Simulation summary

Compound  Space group  Theory  Result
W₂MnFe₃  P6₃/mmc, No. 194  r²SCAN  hyperbolic bandwidth 0.00 eV; mean interband ε″ (800–2500 nm) 55
C10H18N2O2  P-1  r²SCAN+rVV10  formation enthalpy -0.16 eV/atom
Ba₃Fe₂TiO₈  Ama2, No. 40  r²SCAN+U  electron DOS effective mass 1.5 m₀; effective density of states for electrons at T = 300 K 4.5e+19 cm⁻³; energy separation to the next conduction band of the same spin 0.00 eV; hole effective mass mp* 5.1 m₀; effective hole mass for density of states calculations 8.7 m₀; hole effective density of states (Nv) at 300 K 6.4e+20 cm⁻³
LaMgNiFeO6  Pc  r²SCAN+U  C46 -2.1 GPa
CsHg₂AuCl₈  P-1, No. 2  r²SCAN+rVV10  E_hull 53 meV atom⁻¹; atomization energy per atom 2.35 eV/atom; crystallographic density Dx 4.61 g/cm^3; formation energy E_f calculated with spin–orbit coupling (SOC) -0.977 eV/atom
PuSb  P4/mmm, No. 123  r²SCAN+rVV10  unscreened free-carrier plasma energy ħω_p 2.11 eV; lowest principal unscreened plasma frequency 1.94 eV; energy of the lowest plasmon mode 14.42 eV; solar-weighted absorptance of an optically thick sample 51 %; daylight transmittance of a 10 nm film 32 %; hyperbolic bandwidth 0.00 eV
Sm₁₀S₁₉  P4₂/n, No. 86  r²SCAN  mh (∥ ab) 1.2 m₀
double perovskite La₂MnCrO₆  -  r²SCAN+U  electron DOS effective mass 1.2 m₀; effective density of states for electrons at T = 300 K 3.3e+19 cm⁻³; energy separation to the next conduction band of the same spin 1.63 eV; hole effective mass mp* 1.3 m₀; effective hole mass for density of states calculations 2.4 m₀; hole effective density of states (Nv) at 300 K 9.5e+19 cm⁻³
Ta₄Rh₅  I4/mmm, No. 139  r²SCAN  real part of the relative permittivity at 633 nm 16; Im(ε) at 633 nm 30
Sr₂Rh₂Al₃  C2/m, No. 12  r²SCAN  rigidity modulus 35.4 GPa; Young's modulus E 90.8 GPa; lateral contraction ratio ν 0.28; crystallographic density Dx 5.02 g/cm^3; incompressibility K 67.7 GPa; AU 1.3
Os₃Sn₇  Im-3m, No. 229  r²SCAN  V/N 21.0 Å³ per atom
Mo₃Ru₂N  P4₁32, No. 213  r²SCAN  CIELAB lightness L* 85; CIE 1976 a* coordinate 0.00; yellowness (b*) 1; CIELAB chroma 1